Calculated properties

Q: What does HSE give for a pair made of a N interstitial and a Sc-on-Al substitution in wurtzite aluminium nitride (charge 0, spin 1/2, about Cs symmetry, nucleus: Al with 5 N at 1.88 to 2.03 Å, 2.01 Å from the atom with the most spin) (remark: the isotropic part lacks core polarization)?
A: The aluminum-27 A-tensor principal value closest to zero is -40.1 MHz, the intermediate-magnitude principal component of A(²⁷Al) is -44.5 MHz and the largest-magnitude principal component of A(²⁷Al) is -45.3 MHz.

Task: estimate the HSE result for a pair made of a Zn-on-Al substitution and a C-on-Al substitution in corundum (aluminum(III) oxide) (charge +1, spin 1/2, about C1 symmetry, nucleus: Al with 6 O at 1.86 to 1.96 Å, 1.91 Å from the atom with the most spin) (remark: the isotropic part lacks core polarization).
Answer: aluminum-27 A-tensor principal value closest to zero -13.9 MHz, intermediate-magnitude principal component of A(²⁷Al) -17.0 MHz and largest-magnitude principal component of A(²⁷Al) -17.2 MHz